Computed values

## Sr7Cu8GeO16 (space group I4mm)
r²SCAN+U results
net magnetic moment μ: 0.0 μB per atom

## tetragonal RuCu<sub>2</sub>Zn<sub>5</sub> (space group I4/mmm, No. 139)
r²SCAN results
net magnetic moment μ: 0.0 μB per atom

## Mn7C3 (space group Pnma)
r²SCAN results
net magnetic moment μ: 0.0 μB per atom

## Li4BaMg2 (space group I4/mmm)
r²SCAN+rVV10 results
remark: the magnetic order is undecided
net magnetic moment μ: 0.1 μB per atom

## tetragonal CdZr(AsO<sub>4</sub>)<sub>2</sub> (space group I-4m2, No. 119)
r²SCAN results
net magnetic moment μ: 0.0 μB per atom

## monoclinic disilver carbonate (Ag<sub>2</sub>CO<sub>3</sub>) (space group P2<sub>1</sub>/m, No. 11)
HSE06 results
net magnetic moment μ: 0.0 μB per atom

## monoclinic SbP<sub>3</sub>O<sub>9</sub> (space group Cc, No. 9)
HSE06 results
net magnetic moment μ: 0.0 μB per atom

## B1 titanium(IV) carbide
r²SCAN results
net magnetic moment μ: 0.0 μB per atom

## hexagonal Pr<sub>5</sub>AgSn<sub>3</sub> (space group P6<sub>3</sub>/mcm, No. 193)
r²SCAN+rVV10 results
remark: 4f moments left out
net magnetic moment μ: 0.2 μB per atom

## BiAu3(NO2)4(NO3)16 (space group P-1)
HSE06+D3 results
net magnetic moment μ: 0.0 μB per atom

## hexagonal LaZn<sub>5</sub> (space group P6/mmm, No. 191)
r²SCAN+rVV10 results
net magnetic moment μ: 0.0 μB per atom

## orthorhombic ZnGaPbSb<sub>3</sub> (space group Imm2, No. 44)
r²SCAN+rVV10 results
net magnetic moment μ: 0.0 μB per atom